crystal & functional & remark & ΔE$_{diss}$(0 K) [eV] \\
\hline
gas-phase dissociation SnH2(OMe)2 → SnH(OMe)2 + H & ωB97M-V//ωB97X-D3(BJ) & not checked against measurements & 3.08 \\